compound; space group; functional; result
Hg2SnGeAs3P; P1; DFT-r2SCAN; mean distance from As to its 4 nearest neighbours 2.600 Å
InGaAl2SbAs3; Cm; DFT-r2SCAN; "mean distance from As to its 4 nearest neighbours 2.519 Å; mean distance from Sb to its 4 nearest neighbours 2.675 Å"
InGa4As4Sb; Cm; DFT-r2SCAN; mean distance from As to its 4 nearest neighbours 2.512 Å
Ca2As3PN8; P1; DFT-r2SCAN; mean distance from As to its 4 nearest neighbours 1.788 Å